Simulation summary

PET-OMAD-S (machine-learned potential) predicts that Y2Se2Te in #71 has an E_form of -1.73 eV/atom.

RPA@r2SCAN gives VMoPd in #129 an E_form of -0.18 eV/atom.

PET-OMat-S+D3(BJ) (machine-learned potential) gives BaSrCa4P4 in #12 an E_form of -1.16 eV/atom.

optB86b-vdW predicts that AgAlSTe in #9 has an E_form of -0.56 eV/atom.